r2SCAN ΔSCF on r2SCAN+rVV10 geometries predicts that a surface Hf atom (bonded to 5 O and N, and to O of the adsorbate; 1.2 Å below the adsorbate-free surface's top heavy atom; one of 2 alike) beside reacted acetylacetone (enol) (split into C5H7O2 (on Hf) and H (on N)) on HfO2(001) (monoclinic, aminated, 3.8 bridging NH2 + 3.8 bridging OH per nm²) (coverage 0.95 per nm²) (remark: its lab check passed, but had no case like this; the surface is metastable, as it has a lower form; its calibration, in a metal, may not carry over; other products may be lower; less sure for a transition metal in a compound) has a Hf 4f7/2 BE (vs. E_vac of the adsorbate-free surface, one-point calibration to experiment) of 20.71 eV.